Simulation summary

Compound, Space group, Theory, Direct absorption at 589 nm [per μm], Efficiency of an ideal solar cell 0.5 μm thick by direct absorption [%]
Cs2PoBr6, #225, r2SCAN shifted to the HSE06 gap + spin-orbit coupling, 0.00, 10.5